Formula & Case & Functional & Remark & ¹⁷O quadrupolar coupling constant C_Q [MHz] \\
\hline
amorphous oxide of Ga and Zn in the atomic ratio 2:1 & O atom (bonded to 3 Ga; 2.81 Å from the defect) at an O vacancy (charge 0; the missing O was bonded to 2 Ga and 1 Zn; nearest metals Zn at 1.6 Å, Ga at 1.7 Å, Ga at 2.4 Å, Ga at 3.1 Å and Ga at 3.2 Å) & HSE06 on r²SCAN geometries & such values missed their lab check; a learned potential made the glass & 5.96 \\